Computed values

With RPA, on RPBE's structures, we obtain for the (001) face of tantalum nickel phosphide (TaNi$_7$P$_2$) in I4/mmm an E$_{ads}$^RPA(CO) of -1.25 eV.
With RPA, on RPBE's structures, we obtain for the (0001) face of Ca-Pd-Au compound CaPd$_3$Au$_2$ in P6/mmm (sites: 1) an E$_{ads}$^RPA(CO) of -1.72 eV.